r2SCAN meta-GGA run on FeMo3S4 (space group P-1, No. 2) finished: electron mass (at 30° from the normal to the ac plane) = 2.4 m_e, electron mass (at 51° from a) = 11 m_e, electron mass (at 39° from c) = 13 m_e
r2SCAN meta-GGA run on Ca2BiNbO6 (space group Cmc21, No. 36) finished: electrons per atom (filled shells, O 2p) = 5.0, band centre from the valence band top (filled shells, O 2p) = -2.36 eV